First-principles data

DFT-PBE predicts that Ti on the Sb site (Ti_{Sb}) (site 2 of 3) in a sheet of ScSb3Se2Te4 (on 1 of 6 sublattice sites) (remark: doubtful) has a conduction band minimum below the vacuum level of 4.15 eV.

DFT-PBEsol gives the (100) facet of RbNaLi2O2 (space group Pmn2_1) (3.4 Å thin film) a conduction band minimum below the vacuum level of 1.30 eV.

DFT-PBEsol predicts that Si substituting for Bi in a sheet of Bi2Te3 (7.14% Si) has a conduction band minimum below the vacuum level of 4.89 eV.

DFT-PBEsol gives the (111) facet of antifluorite dilithium selenide (13.7 Å thin film) a conduction band minimum below the vacuum level of 1.48 eV.